Computed values

Calculations on gaseous CrOF (name: fluorooxochromium) with binary-encounter-Bethe (BEB) theory on Hartree-Fock orbitals with an ωB97M-V threshold (remark: not checked against measurements; its ionization threshold is unsure; Hartree-Fock's electronic state may differ from DFT's) yield a rate coefficient for ionization by electron impact (Maxwell–Boltzmann distribution, k_BT_e = 2 eV) of 5.5e-17 m³/s, a rate coefficient for ionization by electron impact (Maxwell–Boltzmann distribution, k_BT_e = 3 eV) of 5.1e-16 m³/s, a rate coefficient for ionization by electron impact (Maxwell–Boltzmann distribution, k_BT_e = 5 eV) of 4e-15 m³/s and a rate coefficient for ionization by electron impact (Maxwell–Boltzmann distribution, k_BT_e = 10 eV) of 2.6e-14 m³/s.

With r²SCAN+rVV10//rev-vdW-DF2, we obtain for the surface reaction Si(CH3)2(OH)_ads → Si(CH3)(OH)_ads + CH3_ads over Ru(0001) (remark: the same calculation in rev-vdW-DF2 missed its lab check) an activation energy from the adsorbed reactant of 0.25 eV.

Calculations on C4H5O5⁻ = C4H4O5²⁻ + H⁺ in water (ligand, in any protonation state: L-malate) with r²SCAN-D4/SMD//B3LYP-D4 with no outer waters and a literature proton hydration energy (remark: the same calculation in ωB97M-V/SMD missed its lab check; the method's mean absolute error on like measurements is 3.4 log units) yield an acidity constant pK_a at 25 °C of 11.5.

With r²SCAN+rVV10, we obtain for one Kr atom in vitreous SiO2 (transition-state structure in the ring of 8 Si and 8 O forming one cell's limiting constriction, whose centre lies 2.05 Å from the nearest atom of the undistorted network, shortest contact 2.69 Å from guest Kr to host O) (remark: a learned potential made the glass) a highest harmonic frequency of the guest (host atoms fixed) of 170 cm^-1 and a 2nd highest harmonic vibrational wavenumber of the guest in the rigid glass of 120 cm^-1.